Simulation summary

Q: What does r2SCAN give for orthorhombic bismuth monobromide (#63)?
A: The theoretical density is 6.55 g/cm³, the decomposition energy (negative if stable) is 87 meV per atom, the energy of cohesion is 2.28 eV per atom and the DOS at the Fermi level is 0.02 per eV per atom.